First-principles data

In₂SbAlN₄ in I4̄
functional: PW91
heat of formation: -0.15 eV per atom

VCrMo₄N₆ in P3m1
functional: PET-OMat-S (machine-learned potential)
heat of formation: -0.60 eV per atom

PbGeC₂ in P4̄m2
functional: r2SCAN
heat of formation: 0.93 eV per atom

Rb5PBr2 in P4/mmm
functional: PBE+D3
remark: doubtful: it includes the strain energy of another functional's geometry
heat of formation: -0.93 eV per atom

ScTiN₂ in P4/mmm
functional: PBEsol
heat of formation: -1.98 eV per atom

K2TaSbO6 in Fm-3m
functional: r2SCAN
remark: doubtful: it includes the strain energy of another functional's geometry
heat of formation: -2.38 eV per atom

LiAuCl₂ in R3̄m
functional: SevenNet-0 (machine-learned potential)
heat of formation: -0.83 eV per atom

Y2Co3Ni9P7 in P-6
functional: PBE
heat of formation: -0.77 eV per atom

Zr₂HfCN₂ in P3m1
functional: PBE
heat of formation: -1.53 eV per atom

TiNbC₂ in Imma
functional: r2SCAN
heat of formation: -0.91 eV per atom

Co₂PtNi₅ in P4/mmm
functional: AM05
heat of formation: -0.01 eV per atom

GaBSb₂ in R3m
functional: revTPSS
remark: doubtful: it includes the strain energy of another functional's geometry
heat of formation: 0.32 eV per atom